Calculated properties

Ni in Fm-3m, (111) surface, 4.0 Å film
functional: PBEsol
avg. NN distance r_NN: 2.406 Å
film thickness (nucleus to nucleus): 1.947 Å
shortest interatomic contact: 2.406 Å

PtZrSi(010) surface in Pnma, No. 62, 3.9 Å thick film
functional: PBEsol
remark: doubtful: it includes the strain energy of another functional's geometry
surface energy: 2.4 J m⁻²